Computed values

formula; system; theory; remark; energy of mixing from SnSiSSe3 and SnSiSTe3 as such sheets [meV/atom]
Sn2Si2S2Te3Se3; two-dimensional structure; PET-OMat-S (machine-learned potential); -; 8.958
Sn2Si2S2Te5Se; sheet; DFT-PBEsol; doubtful; 4.887